Calculated properties

At the HISS level, self-trapped holes (a peroxide at charge +2) in amorphous InGaZnO4 of low density (5.53 g/cm³) (on atoms within a few Å of an O site at the top of the valence band, originally bonded to Ga at 2.00 Å, Zn at 2.06 Å, In at 2.08 Å, In at 2.16 Å) (remark: a learned potential made the glass; not checked against measurements, and a related check on crystals missed; a single hole may be bound too weakly; one site in one model; includes a lasting rearrangement of the glass; a lower form of another sort isn't counted) shows a correlation energy U of 0.04 eV.